Computed values

[r2SCAN+U] Ba₂CoGe₂O₇ [#15]: energy of formation = -2.38 eV per atom
[r2SCAN meta-GGA] LaPS3 [Pna21]: energy of formation = -1.35 eV per atom
[r2SCAN meta-GGA] Ga₂GeO₅ [#58]: energy of formation = -1.97 eV per atom
[r2SCAN meta-GGA] Ti3InO [Pm-3m]: energy of formation = -1.25 eV per atom